Calculated properties

compound  symmetry  system  method  energy relative to the unstrained cell [meV/atom]  mean in-plane stress, positive in tension [GPa]
WMoRu6  P-6m2  -2% biaxial strain in the (0001) plane  PET-OMat-S (machine-learned potential)  14.70  -10.45